Simulation summary

Compound  Case  Theory  Remark  Solute energy on the TiN fracture surface minus that on a substitutional site in bulk CoSi [eV]
Cl substituting for Si at the coincidence interface of B20 CoSi(001) with TiN(001)  one solute atom per 0.77 nm², matched at 4:9 surface cells, rotated by 0°, TiN strained by -2.4% and -2.4%  r²SCAN  not checked against measurements; an idealized interface, with no sites tried inside the TiN; r2SCAN probably overstates its magnetism; the host has moments that may be an artifact; the interface was relaxed in a higher electronic state  -5.23